Ga4N2AsSb (space group Pmm2) / r2SCAN / softest optical mode frequency at q = 0 (negative if unstable) -104.9 1/cm
ordered Na0.5Li0.5AuPbTe2 (space group P2) / WC / calculated Eg 0.80 eV
Ti2CuAl3 (space group Pm) / r2SCAN+D3(BJ)-ATM / DOS within ~0.2 eV of EF 0.499 states/eV per atom
Ag2AuTlTiSe4 (space group P-42m) / PBEsol / electron effective mass m* 0.87 m_0
ZrPdSn (space group P6_3mc) / PBEsol / formation energy -0.80 eV per atom
Hg4ZnSe2Te3 (space group Imm2), +1.5% shear strain between [001] and [010] / Stillinger-Weber (force field) (remark: without LO-TO splitting) / highest phonon wavenumber at q = 0 (without LO–TO splitting) 288 1/cm
ZrW3B4 (space group Pmm2) / optB88-vdW / DOS within ~0.2 eV of EF 0.345 states/eV per atom
MgS2 (space group Pa-3), (001)-plane biaxial strain: -2% / r2SCAN / calculated minimum direct energy gap 2.846 eV